Computed values

With rev-vdW-DF2 with HSE06 band edges, we obtain for a Zn atom occupying a Hf lattice site in HZO [P2_1] (atomically ordered alloy, each species in equilibrium with its pure elemental phase) (remark: not checked against measurements) a ΔH_f (E_F = E_VBM + E_g/2) of 6.88 eV and a thermodynamically stable charge state at E_F = E_VBM + E_g/2 of -2 e.